| crystal | symmetry | case | theory | remark | result |
|---|---|---|---|---|---|
| NiAs-type SnCu(10-10) surface | - | 7.1 Å thick | DFT (LDA) | - | density of states N(E) averaged over approximately E_F ± 0.2 eV 0.517 states/eV per atom |
| Si5CGe4 | R3m | (11-20) surface, 7.5 Å film | DFT (r2SCAN) | - | density of states N(E) averaged over approximately E_F ± 0.2 eV 0.217 states/eV per atom |
| PdAu | - | (001)-cut slab, thickness ≈ 12 Å, indexed as {111} in the underlying cubic cell, Ag substituted for the outermost Pd | DFT (PBEsol) | - | density of states N(E) averaged over approximately E_F ± 0.2 eV 0.394 states/eV per atom |
| Pt2GeSi | P21/m | (010) surface, 7.3 Å film | optB88-vdW | - | density of states N(E) averaged over approximately E_F ± 0.2 eV 0.382 states/eV per atom |
| TiN | - | - | DFT (PBEsol) | - | density of states N(E) averaged over approximately E_F ± 0.2 eV 0.403 states/eV per atom; mean Fermi speed 7.338 10⁵ m/s |
| SiO2 | - | (100) film, about 8 Å thick, with Se for the outermost O | DFT (PBE) | - | density of states N(E) averaged over approximately E_F ± 0.2 eV 0.085 states/eV per atom |
| hexagonal ZrN(10-10) surface | P6₃/mmc | 8.2 Å thick | WC | - | density of states N(E) averaged over approximately E_F ± 0.2 eV 0.360 states/eV per atom |
| orthorhombic CoPtGeSi(100) surface | Pmn2₁ | 5.2 Å thick | DFT (r2SCAN) | - | density of states N(E) averaged over approximately E_F ± 0.2 eV 0.565 states/eV per atom |
| FePd | R-3m | (11-20) surface, 8.1 Å film | DFT (PBE) | - | density of states N(E) averaged over approximately E_F ± 0.2 eV 0.866 states/eV per atom; spin polarization P close to the Fermi level -70.28 %; highest spin moment of any atom 3.078 Bohr magnetons |
| monoclinic Zr₂TiNbN₄(010) surface | C2/m | 7.9 Å thick | DFT (PBEsol) | - | density of states N(E) averaged over approximately E_F ± 0.2 eV 0.504 states/eV per atom |
| Ba2N | R-3m | - | DFT (PBEsol) | - | density of states N(E) averaged over approximately E_F ± 0.2 eV 0.663 states/eV per atom; mean Fermi speed 2.780 10⁵ m/s |
| monoclinic Mg₂Zn(001) surface | C2/m | 7.1 Å thick | DFT (LDA) | doubtful: the k-mesh, or the interpolation on it, may be too coarse | density of states N(E) averaged over approximately E_F ± 0.2 eV 0.467 states/eV per atom |
| hexagonal CuAl₂SiN₄(11-20) surface | P-6m2 | 7.9 Å thick | DFT (PBE) | - | density of states N(E) averaged over approximately E_F ± 0.2 eV 0.175 states/eV per atom |
| TiCoSi | Pnma | (010) surface, 3.7 Å film | DFT (LDA) | - | density of states N(E) averaged over approximately E_F ± 0.2 eV 0.876 states/eV per atom |
| cubic IrCoAl₂(110) surface | Fm-3m | 4.1 Å thick | DFT (LDA) | - | density of states N(E) averaged over approximately E_F ± 0.2 eV 1.116 states/eV per atom |
| trigonal Hf₂CN | P-3m1 | - | DFT (LDA) | - | density of states N(E) averaged over approximately E_F ± 0.2 eV 0.292 states/eV per atom; mean Fermi speed 5.526 10⁵ m/s |